Simulation summary

With DFT-LDA, we obtain for a neutral W-on-Cr antisite in WCrS2Se2 (P3m1) (24-atom cell, from the pure elements) (remark: doubtful: it includes the strain energy of another functional's geometry) a defect formation energy of -0.32 eV.
Calculations on the (11-20) surface of Ga2AlPAs2 (P3m1) (6.0 Å film) with r²SCAN yield a CBM depth below vacuum of 4.87 eV.
Calculations on Al5InAs4Sb2 (C222, No. 21) with GGA-PBEsol yield a theoretical density of 4.256 g/cc, a mean nearest-neighbour (NN) spacing of 2.521 Å, a lattice parameter a of 5.909 Å, a unit cell dimension b of 17.72 Å, a unit-cell parameter c of 5.909 Å and a mean nearest-neighbour (NN) distance of indium for a coordination number of 4 of 2.635 Å.
Calculations on the Ga2NP (11-20) surface (P3m1, No. 156) (5.3 Å film) with GGA-PBE yield an ionization energy of 5.41 eV.
Calculations on TaW3S8 (Pmm2, No. 25) with rev-vdW-DF2 yield a density of states within about 0.4 eV of the Fermi energy of 0.270 states/eV per atom.
Calculations on Sc3InGa2N6 (Cm) with GGA-PBEsol yield a volume per atom of 10.8 Å3/atom.
With MACE-MPA-0 (machine-learned potential), we obtain for ZrNb2CN2 (I4/mmm) (remark: without LO-TO splitting) a top zone-centre optical mode of 543 cm⁻¹.
With PET-OMat-S+D3(BJ) (machine-learned potential), we obtain for a 2D form of MoSTe (R3m, No. 160) (1 layer) a cleavage energy Ecl of 0.64 J/m^2.